CuPt-ordered Ga2PAs (R3m), -1% biaxial strain in the (0001) plane by GW (G0W0@PBE) → calculated smallest direct gap 1.961 eV; vs experiment: GaP0.5As0.5 (alloy, F-43m): smallest direct gap = 2.04 eV (polycrystal, 1e+17 carriers per cm³, 300 K, electroreflectance)
ZrGeSiO6 (P2) by GGA-PBEsol → calculated smallest direct gap 4.533 eV